First-principles data

crystal	space group	system	method	result
Sc3AgN	I4/mcm, tetragonal	(110) facet	r2SCAN	surface formation energy 1.44 J/m^2
Cr2AlB2	Cmmm	(010) surface	r2SCAN	vacuum work function 4.04 eV
Zr4SiN2	Cmcm, orthorhombic	-	PBEsol	G-modulus 100 GPa; Young's modulus 254 GPa
ordered In1.5Al0.5O3	Ia-3, cubic	neutral O-site vacancy, at the O-rich extreme	r2SCAN	formation energy E_f 4.25 eV